When K2YScO4 in P2/c is calculated with r²SCAN, the static relative permittivity is 15.4. We ran GGA-PBEsol on quartz-type GaPO₄ and found that its static relative permittivity is 5.9. As measured, it has a static permittivity of 5.8 (alpha-quartz type, single crystal, in the basal plane, 298 K, clamped). We ran HSE on smithsonite (ZnCO₃) in R-3c and found that its static relative permittivity is 10.0. Experiment gives ZnCO3 (R-3c) a static permittivity of 9.5 (smithsonite). When MgSiF₆ in R-3 is calculated with r2SCAN+rVV10, the static relative permittivity is 4.4. We ran r2SCAN+rVV10 on HfCsIO₆ in Imma and found that its static relative permittivity is 16.4. When KAuSe in Cmme is calculated with r2SCAN+rVV10, the static relative permittivity is 6.6. When SbI₃ in C2/m is calculated with r2SCAN+rVV10, the static relative permittivity is 33.8. In the lab, SbI3 (R-3) shows a static permittivity of 9.1 (293 K, at 375 MHz). When RbBa2LuS4 in Cmmm is calculated with r2SCAN+rVV10, the static relative permittivity is 12.8. We ran r2SCAN+rVV10 on AlPO₄ in C222₁ and found that its static relative permittivity is 4.0. As measured, AlPO4 (phase not stated) has a static permittivity of 3 (microwave dielectric ceramic). When La₂BaO₄ in Pnma is calculated with r²SCAN, the static relative permittivity is 28.0. We ran r²SCAN on V₂TiUO₁₀ in C2/c and found that its static relative permittivity is 46.4. When CaPa2N4 in Fd-3m is calculated with r²SCAN, the static relative permittivity is 23.0. We ran HSE on BeAsP in P2₁ and found that its static relative permittivity is 8.4. When RbLi2LaF6 in P4/mmm is calculated with r²SCAN, the static relative permittivity is 24.3. When LiNaF₂ in R3m is calculated with r2SCAN+rVV10, the static relative permittivity is 6.3. When Ba₃HBr₅ in Amm2 is calculated with r2SCAN+rVV10, the static relative permittivity is 10.9. When NbTaBaO₆ in Pmc2₁ is calculated with r²SCAN, the static relative permittivity is 51.7. We ran r²SCAN on Y₂BaSi₃O₁₀ in P4/mmm and found that its static relative permittivity is 23.3. When Sr₂NF in R-3m is calculated with r²SCAN, the static relative permittivity is 20.4. When Pb2SnF6 in Cmcm is calculated with r2SCAN+rVV10, the static relative permittivity is 19.6. We ran r²SCAN on ZnBeC₂N₄ in C222 and found that its static relative permittivity is 6.7. We ran r2SCAN+rVV10 on CdHgP₄ in Pc and found that its static relative permittivity is 12.8. We ran r2SCAN+rVV10 on BaTiN2 in P4/nmm and found that its static relative permittivity is 29.6. We ran r2SCAN+rVV10 on InScS₂ in R-3m and found that its static relative permittivity is 55.1. When MgPdS₂O₈ in P2₁/c is calculated with r²SCAN, the static relative permittivity is 7.0. We ran r2SCAN+D4 on CdGeP₂S₆ in R3 and found that its static relative permittivity is 20.2. When TaLuSr₂O₆ in P2₁/c is calculated with r²SCAN, the static relative permittivity is 27.1. We ran HSE on Sr₄CaO₉ in I4/mmm and found that its static relative permittivity is 23.2. We ran r²SCAN on AlCdSbTe in R3m and found that its static relative permittivity is 11.4. We ran r2SCAN+rVV10 on CsCl-type TlI in Pm-3m and found that its static relative permittivity is 40.6. Measurements on TlI (Pm-3m) find a static permittivity of 29.6 (cubic, 293 K, at 10 kHz). When Ba(N3)2 in P21/m is calculated with HSE, the static relative permittivity is 7.6. In the lab, Ba(N3)2 (P21/m) shows a static permittivity of 7.7. When NaGeP in R3m is calculated with r²SCAN, the static relative permittivity is 13.8.